Computed values

compound	case	theory	remark	result
pristine ruthenium (0001) substrate	N atom (bonded to 2 C and Zr) of intact adsorbed ZrCp(NMe2)3, coverage 0.99 per nm²	PBEsol ΔSCF on r²SCAN+rVV10 geometries	not checked against measurements; partly dissociated, with a bond stretched by over 18%; the hole is probably overscreened in this small cell; a charge-transfer final state, so the main line may lie higher	core-level N 1s binding-energy shift (relative to N bonded to 2 C and Zr in gaseous ZrCp(NMe2)3, a mean over 3 such atoms, after adding the adsorbate-free surface's work function) 0.34 eV
α-cristobalite SiO2(101) with 4.9 single silanols per nm²	N atom (in a molecule with no bond to the surface; bonded to 2 C and Si; accepting an H bond from O) of intact adsorbed SiH3(NEt2), coverage 0.61 per nm²	HSE06 ΔSCF on r²SCAN+rVV10 geometries	not checked against measurements	core-level N 1s binding-energy shift (relative to N bonded to 2 C and Si in gaseous SiH3(NEt2)) 0.47 eV